Computed values

Calculations on HBr on clean NiO(100) (coverage 0.73 per nm², reacted: split into Br (on Ni) and H (on O), 1 Br-H bond opened) with r2SCAN+rVV10 (remark: not checked against measurements; no Hubbard U) yield a reactive adsorption energy relative to the gas-phase molecule (negative = exothermic) of -1.45 eV. With r2SCAN+rVV10, we obtain for GaEt3 adsorbed on bare β-Si3N4(0001) (coverage 0.67 per nm², reacted: split into GaC2H5 (on N) and 2 × C2H5 (on Si), 2 Ga-C bonds opened) (remark: not checked against measurements; the surface is metastable, as it has a lower form; other products may be lower) a reactive adsorption energy relative to the gas-phase molecule (negative = exothermic) of -5.75 eV. With HSE06-D3//r2SCAN+rVV10, we obtain for ClF3 adsorbed on amorphous HfO2 with 6.7 F per nm² (coverage 0.84 per nm², reacted: split into F2Cl (on Hf) and F (on Hf), 1 Cl-F bond opened) (remark: not checked against measurements; one small patch, and a learned potential made the glass; the surface is metastable, as it has a lower form; other products may be lower) a reactive adsorption energy relative to the gas-phase molecule (negative = exothermic) of -2.66 eV. With ωB97M-V//r2SCAN+rVV10, we obtain for ZrCp(NMe2)3 adsorbed on Si(100)-(2×1), with one F on each dimer atom (coverage 0.85 per nm², reacted: split into ZrC9H17N2F (with F from the surface, on F) and C2H6N (on Si), 1 Zr-N bond opened) (remark: not checked against measurements; other products may be lower) a reactive adsorption energy relative to the gas-phase molecule (negative = exothermic) of -2.01 eV. With ωB97M-V//r2SCAN+rVV10, we obtain for Hf(NMe2)4 adsorbed on GaAs(110), with one OH on each top Ga and one H on each top As (coverage 0.74 per nm², reacted: HfC8H26N4 (with H2 from the surface, on O)) (remark: not checked against measurements; the surface is metastable, as it has a lower form; other products may be lower) a reactive adsorption energy relative to the gas-phase molecule (negative = exothermic) of -4.28 eV. With r2SCAN+rVV10, we obtain for acetylacetone (enol) adsorbed on hydroxylated MgO(111), with 13.1 bridging OH per nm² (coverage 1.09 per nm², reacted: split into C5H7O2 (unbound) and H (on O), 1 O-H bond opened) (remark: not checked against measurements; other products may be lower) a reactive adsorption energy relative to the gas-phase molecule (negative = exothermic) of -0.73 eV. With ωB97M-V//r2SCAN+rVV10, we obtain for SiH₂I₂/hydroxylated bixbyite In₂O₃(111), bridging OH density 3.4 nm⁻² (coverage 0.56 per nm², reacted: split into SiH2 (on O) and 2 × I (on In), 2 I-Si bonds opened) (remark: not checked against measurements; other products may be lower) a reactive adsorption energy relative to the gas-phase molecule (negative = exothermic) of -3.97 eV. With HSE06-D3//r2SCAN+rVV10, we obtain for Me3In on the clean (110) face of GaP (coverage 0.80 per nm², reacted: split into InC2H6 (on P) and CH3 (on Ga), 1 In-C bond opened) (remark: the same calculation in r2SCAN+rVV10 missed its lab check; other products may be lower) a reactive adsorption energy relative to the gas-phase molecule (negative = exothermic) of -2.16 eV.